When CsMn2P2 (I4/mmm) is calculated with r2SCAN (remark: has imaginary modes; without LO-TO splitting), the highest zone-center phonon is 327 cm⁻¹.
We ran r2SCAN on UAsSe (No. 129) and found that its states at Fermi level with spin-orbit coupling is 0.55 per eV per atom.
We ran r2SCAN+U on La5Mo2O12 (P1) (at 300 K) and found that its lattice thermal conductivity is 4.2 W/(m K), its isotopically pure lattice thermal conductivity is 4.3 W/(m K), its lattice thermal conductivity in 100 nm grains is 2.8 W/(m K), its lattice thermal diffusivity is 1.9 mm²/s, its isochoric heat capacity is 2.19 MJ/(m³ K) and its heat capacity weighted anharmonic linewidth percent of frequency is 2.8.
We ran r2SCAN on InRh<sub>5</sub>S<sub>8</sub> (No. 216) (at 300 K) and found that its frequency below which heat is carried (50%) is 58 cm-1 and its frequency below which heat is carried (90%) is 161 cm-1.
We ran HSE06 + spin-orbit coupling on holes in Mg6Se5S (C2/m) and found that its Seebeck coefficient at 600 K (doping 1e+18 per cm³) is 668 μV/K, its Seebeck coefficient at 600 K (doping 1e+19 per cm³) is 470 μV/K, its Seebeck coefficient at 600 K (doping 1e+20 per cm³) is 279 μV/K and its Seebeck coefficient at 600 K (doping 1e+21 per cm³) is 118 μV/K.
We ran r2SCAN + spin-orbit coupling on p-type transport in CrGa<sub>4</sub> (No. 229) (remark: The undoped crystal's own electrons and holes change the coefficient by 10 μV/K or more up to 10²¹ per cm³ at 300 K, up to 10²¹ at 600 K and up to 10²¹ at 900 K, and the second set's often at heavier doping and lower temperature too. Those values hang on the overlap, and on giving electrons and holes the same relaxation time. HSE06 gives these bands no gap) and found that its highest power factor over relaxation time (300 K) is 7.4 ×10¹⁰ W/(m K² s), its highest power factor over relaxation time (600 K) is 28 ×10¹⁰ W/(m K² s) and its highest power factor over relaxation time (900 K) is 47 ×10¹⁰ W/(m K² s).
When p-type transport in Cr<sub>2</sub>ZrO<sub>8</sub> (No. 164) is calculated with HSE06 + spin-orbit coupling, the Seebeck coefficient at 900 K (doping 1e+18 per cm³) is 886 μV/K, the Seebeck coefficient at 900 K (doping 1e+19 per cm³) is 688 μV/K, the Seebeck coefficient at 900 K (doping 1e+20 per cm³) is 490 μV/K and the Seebeck coefficient at 900 K (doping 1e+21 per cm³) is 292 μV/K.
We ran r2SCAN+rVV10 on CsAs<sub>4</sub>O<sub>6</sub>I (No. 191) (at 600 K) and found that its frequency below which heat is carried (50%) is 104 cm-1 and its frequency below which heat is carried (90%) is 220 cm-1.
We ran r2SCAN+rVV10 on CaSn<sub>2</sub>O<sub>3</sub> (No. 62) and found that its rms displacement at 298 K (Ca, a) is 0.090 Å, its rms displacement at 298 K (Ca, b) is 0.112 Å, its rms displacement at 298 K (Ca, c) is 0.097 Å, its rms displacement at 298 K (Sn, a) is 0.090 Å, its rms displacement at 298 K (Sn, b) is 0.116 Å and its rms displacement at 298 K (Sn, c) is 0.108 Å.
We ran r2SCAN on YSiBO5 (P31) and found that its electronic permittivity is 3.20, its ionic permittivity is 8.13, its refractive index is 1.79, its birefringence is 0.018, its reflectance below the gap is 0.080 and its electronic polarisability is 8.46 Å³ per formula unit.
When Ba<sub>2</sub>ScWO<sub>6</sub> (No. 166) is calculated with HSE06, the electronic permittivity is 5.95, the refractive index is 2.44, the birefringence is 0.092, the reflectance below the gap is 0.175 and the electronic polarisability is 20.5 Å³ per formula unit.
When the Sr 3d core level of SrV4O9 (P4/n) (reference: strontium, in space group 225) is calculated with r2SCAN, the binding energy from the valence band top is 132.84 eV, the binding energy shift is -1.36 eV, the initial state part of the shift is -3.21 eV and the screening part of the shift is 1.85 eV.
When BaErCuSe<sub>3</sub> (No. 63) (at 300 K) is calculated with r2SCAN+rVV10, the median speed (heat carriers along the worst direction) is 1.5 km/s and the median lifetime (heat carriers along the worst direction) is 20 ps.
We ran r2SCAN on InGa<sub>2</sub>F<sub>9</sub> (No. 150) and found that its elastic constant (C11) is 56.8 GPa, its elastic constant (C12) is -18.2 GPa, its elastic constant (C13) is 31.3 GPa, its elastic constant (C33) is 153 GPa, its elastic constant (C44) is 55.9 GPa and its elastic constant (C14) is -24.3 GPa.
When Zn<sub>2</sub>SiO<sub>5</sub> (No. 44) is calculated with r2SCAN, the largest shear thickness coupling k2 is 5.1 %, the largest clamped film e31f is 0.61 C/m² and the largest harvesting figure is 7.6 GPa.
We ran r2SCAN on Be<sub>2</sub>Si<sub>2</sub>AsP<sub>3</sub> (No. 5) and found that its mean phonon frequency (Be) is 505 cm-1, its mean phonon frequency (Si) is 365 cm-1, its mean phonon frequency (As) is 192 cm-1 and its mean phonon frequency (P) is 320 cm-1.